We ran rev-vdW-DF2 on H2O on Ru(0001) precovered with C5HF6O2 (hfac) at 1.3 per nm² (1.59 nm² cell, hfac: hexafluoroacetylacetonate) (remark: this method missed its lab check on clean surfaces) and found that its ΔE_ads (negative for stable adsorption) is -1.19 eV.
We ran rev-vdW-DF2 on SiHCl3 adsorbed on Si-terminated tetragonal MoSi2(112) precovered with 3.6 (Cp) per nm² (1.65 nm² cell) (remark: this method missed its lab check on clean surfaces; the search may have missed a lower arrangement of the layer) and found that its ΔE_ads (negative for stable adsorption) is -0.34 eV.
When AlH3(N(CH3)3) adsorbed on Al/Co-terminated CoAl(110) precovered with 17.6 Co per nm² (0.91 nm² cell) is calculated with RPBE//rev-vdW-DF2 (remark: the same calculation in rev-vdW-DF2 missed its lab check on clean surfaces; may include the slab's own magnetism; an adsorbed state may be short-lived; it may split as it lands), the ΔE_ads (negative for stable adsorption) is -1.83 eV and the adsorption energy penalty vs. the clean surface (positive = weaker binding) is 0.65 eV.
We ran rev-vdW-DF2//r²SCAN+rVV10 on RuCp2 adsorbed on fluorinated α-Al2O3(0001), with 5.1 terminal F and 5.1 bridging F per nm² (coverage 0.73 per nm², intact) (remark: not checked against measurements; a bond of the surface opens) and found that its binding energy to the surface (negative if bound) is -0.92 eV.
When SiCl4 adsorbed on the Rh(100) surface is calculated with rev-vdW-DF2 (remark: this method missed its lab check), the ΔE_ads (negative for stable adsorption) is -0.62 eV and the energy of formation from HCl(g), SiH4(g) and H2(g) is -3.77 eV.
We ran rev-vdW-DF2 on N2 adsorbed on Mo(110) precovered with 10.7 CO per nm² (1.12 nm² cell) (remark: this method missed its lab check on clean surfaces; the layer rearranges into a higher form than its reference, and a lower one may exist) and found that its ΔE_ads (negative for stable adsorption) is -0.18 eV and its adsorption energy penalty vs. the clean surface (positive = weaker binding) is 1.43 eV.
We ran rev-vdW-DF2//r²SCAN+rVV10 on SiMe3(NMe2) adsorbed on β-Si3N4(0001) with 6.0 Cl and 6.0 NH per nm² (coverage 0.67 per nm², intact) (remark: not checked against measurements) and found that its binding energy to the surface (negative if bound) is -0.39 eV.
We ran rev-vdW-DF2 on TiBr4 on Si-terminated C54 TiSi2(111) with 17.6 preadsorbed H atoms per nm² (1.36 nm² cell) (remark: this method missed its lab check on clean surfaces; the surface itself rearranges; an adsorbed state may be short-lived; the layer has a lower arrangement that the search missed; the search may have missed a lower arrangement of the layer; may include a further rebuilding of the surface) and found that its ΔE_ads (negative for stable adsorption) is -0.49 eV.
We ran optB88-vdW//rev-vdW-DF2 on HF on Ru/Si-terminated CsCl-type RuSi(110) precovered with 12.3 F atoms per square nanometre (0.97 nm² cell) (remark: the same calculation in rev-vdW-DF2 missed its lab check on clean surfaces; the surface itself rearranges; the layer rearranges into a lower form than its reference; the layer has a lower arrangement that the search missed; may include a further rebuilding of the surface) and found that its ΔE_ads (negative for stable adsorption) is -0.28 eV and its adsorption energy penalty vs. the clean surface (positive = weaker binding) is -0.08 eV.
We ran rev-vdW-DF2 on SiH2Cl2 on pristine WC(0001) with an outermost W layer (coverage 1.14 per nm², intact) (remark: the same calculation in r2SCAN+rVV10 missed its lab check; at best metastable, as a reacted form is lower in r2SCAN+rVV10) and found that its binding energy to the surface (negative if bound) is -2.78 eV.
When CF2 adsorbed on fluorinated bixbyite Y2O3(111), with 9.3 F per nm² (coverage 0.52 per nm², intact) is calculated with HSE06-D3//r²SCAN+rVV10 (remark: not checked against measurements; one of several forms of this termination; at best metastable, as a reacted form is lower in r2SCAN+rVV10), the binding energy to the surface (negative if bound) is -1.79 eV.
We ran rev-vdW-DF2 on Hf(MeCp)2Me(OMe) adsorbed on bare W(110) (coverage 0.67 per nm², intact) (remark: the same calculation in r2SCAN+rVV10 missed its lab check; partly dissociated, with a bond stretched by over 18%) and found that its binding energy to the surface (negative if bound) is -3.44 eV.
When SiCl4 adsorbed on Co/Si-terminated CoSi(100) precovered with 1.3 iPr-amd per nm² (1.56 nm² cell, iPr-amd: N,N'-diisopropylacetamidinate) is calculated with rev-vdW-DF2 (remark: this method missed its lab check on clean surfaces), the ΔE_ads (negative for stable adsorption) is -0.47 eV.
When acetone adsorbed on bare monoclinic ZrO2(-111) (coverage 0.75 per nm², intact) is calculated with r²SCAN+rVV10 (remark: a bond of the surface opens), the binding energy to the surface (negative if bound) is -1.64 eV.
We ran RPBE-D3//r²SCAN+rVV10 on O3 on the hydrogen-terminated diamond (111) surface (one H per top-layer C atom) (coverage 1.14 per nm², intact) (remark: not checked against measurements; the gap nearly closes, so it's sensitive to the cell and method) and found that its binding energy to the surface (negative if bound) is -0.60 eV.
When NH2 on bare tetragonal rutile GeO2(110) (coverage 0.93 per nm², intact) is calculated with rev-vdW-DF2//r²SCAN+rVV10 (remark: not checked against measurements; depends on the slab's thickness), the binding energy to the surface (negative if bound) is -1.52 eV.
When the ClF3 adsorption complex on an isolated two-dimensional WS2 single layer (coverage 0.72 per nm², intact) is calculated with ωB97M-V//r²SCAN+rVV10 (remark: not checked against measurements), the binding energy to the surface (negative if bound) is -0.21 eV.
When atomic I adsorbed on Ni-terminated δ-Ni2Si(100) (axes b < a < c) precovered with 2.9 CH2CHCH2 per nm² (1.05 nm² cell) is calculated with RPBE//rev-vdW-DF2 (remark: the same calculation in rev-vdW-DF2 missed its lab check on clean surfaces; the layer rearranges into a higher form than its reference, and a lower one may exist), the ΔE_ads (negative for stable adsorption) is -1.85 eV and the adsorption energy penalty vs. the clean surface (positive = weaker binding) is 0.69 eV.
When the adsorbate cyclo[CH(SiI3)CHCHCHCH] on a CoSi2(110) slab with Co and Si both in the terminating layer is calculated with RPBE//rev-vdW-DF2 (remark: the same calculation in rev-vdW-DF2 missed its lab check), the ΔE_ads (negative for stable adsorption) is 0.07 eV and the formation energy referenced to gas-phase HI, SiH4, CH4 and H2 is 4.94 eV.
We ran RPBE//rev-vdW-DF2 on I2 adsorbed on silicon-terminated RhSi(011) with the MnP structure (lattice axes b < a < c) and a precoverage of 17.7 F per nm² (1.58 nm² cell) (remark: the same calculation in rev-vdW-DF2 missed its lab check on clean surfaces; the surface itself rearranges; an adsorbed state may be short-lived; only a state on top of the layer, and a chemisorbed one may have been missed; the layer has a lower arrangement that the search missed; may include a further rebuilding of the surface) and found that its ΔE_ads (negative for stable adsorption) is 0.12 eV.
When SiMe3Cl adsorbed on Si(111), with one F on each top Si atom (coverage 0.87 per nm², intact) is calculated with r²SCAN+rVV10 (remark: not checked against measurements; an idealized termination), the binding energy to the surface (negative if bound) is -0.27 eV.
When Al(N(CH3)2)2Cl adsorbed on Al/Cu-terminated θ-CuAl2(101) is calculated with rev-vdW-DF2 (remark: this method missed its lab check), the ΔE_ads (negative for stable adsorption) is -2.47 eV and the formation energy E_f with respect to solid aluminum and gaseous CH4, NH3, HCl and H2 is -0.28 eV.
We ran r²SCAN+rVV10//rev-vdW-DF2 on Al(hfac)Cl2 adsorbed on Al/Cu-terminated η2-CuAl(001) (axes b < c < a) (hfac: hexafluoroacetylacetonate) (remark: the same calculation in rev-vdW-DF2 missed its lab check) and found that its ΔE_ads (negative for stable adsorption) is -3.35 eV and its formation energy, reference states Al(s), HCl(g), H2O(g), CH4(g), HF(g) and H2(g) is 3.02 eV.
When Ir(CH2CHCH2)3 adsorbed on the Ir(100) surface is calculated with r²SCAN+rVV10//rev-vdW-DF2 (remark: the same calculation in rev-vdW-DF2 missed its lab check), the ΔE_ads (negative for stable adsorption) is -2.21 eV and the formation energy referenced to solid Ir and gas-phase CH4 and H2 is 9.61 eV.
When TiCpCl3 adsorbed on Al-terminated Al3Ti(110) precovered with 5.0 C2H5 per nm² (1.4 nm² cell) is calculated with RPBE//rev-vdW-DF2 (remark: the same calculation in rev-vdW-DF2 missed its lab check on clean surfaces), the ΔE_ads (negative for stable adsorption) is 0.26 eV.
When Pt(MeCp)Me3 adsorbed on Ge(100)-(2×1), with one OH and one H on each dimer, and every OH on the same side of the row (coverage 0.78 per nm², intact) is calculated with RPBE-D3//r²SCAN+rVV10 (remark: not checked against measurements), the binding energy to the surface (negative if bound) is -0.64 eV.
When SiH3(NMe2) adsorbed on α-cristobalite SiO2(101) with 4.9 OCH3 per nm² (coverage 0.61 per nm², intact) is calculated with r²SCAN+rVV10 (remark: not checked against measurements; at best metastable, as a reacted form is lower in r2SCAN+rVV10), the binding energy to the surface (negative if bound) is -0.43 eV.
We ran rev-vdW-DF2 on SiH2Cl2 adsorbed on the Si-terminated NbSi2(10-12) surface pre-covered by 16.3 F nm⁻² (1.53 nm² cell) (remark: this method missed its lab check on clean surfaces; the surface itself rearranges; the layer rearranges into a lower form than its reference; it may split as it lands; may include a further rebuilding of the surface) and found that its ΔE_ads (negative for stable adsorption) is -0.38 eV.
When Ta(CH3O)5(ads) on nitrogen-terminated ε-TaN(10-11) is calculated with r²SCAN+rVV10//rev-vdW-DF2 (remark: the same calculation in rev-vdW-DF2 missed its lab check; some starts fell apart, so it may be short-lived), the ΔE_ads (negative for stable adsorption) is -5.16 eV and the formation energy referenced to solid Ta and gas-phase CH4, H2O and H2 is -2.75 eV.
We ran RPBE//rev-vdW-DF2 on AlCl* on Al/Ru-terminated RuAl(110) (remark: the same calculation in rev-vdW-DF2 missed its lab check) and found that its ΔE_ads (negative for stable adsorption) is -2.63 eV and its formation energy referenced to solid Al and gas-phase HCl and H2 is -2.29 eV.
When AlH3(N(CH3)3) adsorbed on Al/Ir-terminated IrAl(110) precovered with 9.8 F per nm² (1.02 nm² cell) is calculated with rev-vdW-DF2 (remark: this method missed its lab check on clean surfaces; the surface itself rearranges; a bond is so stretched that an adsorbate may be little more than its pieces; the layer rearranges into a lower form than its reference; it may split as it lands; the layer has a lower arrangement that the search missed; the search may have missed a lower arrangement of the layer; may include a further rebuilding of the surface), the ΔE_ads (negative for stable adsorption) is -4.94 eV.
When SiBr3Cl adsorbed on Si-terminated HfSi(210) (axes b < c < a) is calculated with r²SCAN+rVV10//rev-vdW-DF2 (remark: the same calculation in rev-vdW-DF2 missed its lab check), the ΔE_ads (negative for stable adsorption) is -0.87 eV and the formation energy referenced to gas-phase HCl, SiH4, HBr and H2 is -4.04 eV.